First-principles data

1. N-decorated O vacancy near the interface of amorphous Al2O3 on amorphous InGaZnO4, distance from interface 2 into the amorphous InGaZnO4: 0.7 Å: HISS (remark: one site in one model; a metastable level in HSE06; includes a wider rearrangement of the stack; an unsure charge correction; the same calculation in HSE06 missed its lab check) (+3/+2) charge transition level above the a-InGaZnO4 VBM 2.08 eV, (+2/+1) charge transition level above the a-InGaZnO4 VBM 1.42 eV
2. V_O defect in the interface region of a-SiO2 on a-InGaZnO4, interface model 2, z = 0.5 Å into a-InGaZnO4 (z = 0 at interface 2), bonding neighbors: 2 In, 1 Si: HSE06 (remark: one site in one model; one charge is only metastable; the glass itself may hold the carrier; the defect moves or rebonds away from this site; not converged with the cell's size; a lower structure may be missing; this method missed its lab check) (+2/0) charge transition level above the a-InGaZnO4 VBM 3.15 eV, depth of the (+2/0) defect level below the conduction band edge of amorphous InGaZnO4 -0.53 eV, (+2/0) charge transition level above the a-SiO2 VBM 3.88 eV, depth of the (+2/0) defect level below the conduction band edge of amorphous SiO2 3.59 eV
3. interstitial O near the interface of amorphous HfO2 on amorphous InGaZnO4, 1.4 Å into the amorphous InGaZnO4 from interface 1, bonded to 1 O at charge +2, bonded to 1 Ga + 3 Zn at charge -2: TASK (remark: one site in one model; a metastable level in HSE06; includes a wider rearrangement of the stack; the defect moves or rebonds away from this site; not converged with the cell's size; the same calculation in HSE06 missed its lab check) (+2/+1) charge transition level above the a-InGaZnO4 VBM 1.15 eV